Simulation summary

crystal	case	theory	remark	result
silicon vacancy close to the interface between a SiO₂ overlayer and 4H-SiC(11-20)	4H-SiC side of interface 1, 0.7 Å deep, C_3O_1 site	HISS	one site in one model; a metastable level in HSE06; the same calculation in HSE06 missed its lab check	thermodynamic charge-state transition energy (-2/-3) measured from the valence band top of 4H-SiC 3.51 eV
W-doped InGaZnO₄ (R3m, 4% of In sites, 4.9×10²⁰ cm⁻³)	Ga and Zn on distinct layers, neutral supercell dopants, host r2SCAN lattice constants, 3m site symmetry, SOC neglected	LAK on r²SCAN geometries	not checked against measurements; dopant states pin the Fermi level, so the carrier count is an estimate	W share of the CB edge 6.4 %; conduction-band-edge spin splitting ΔEc (minority − majority) 0.049 eV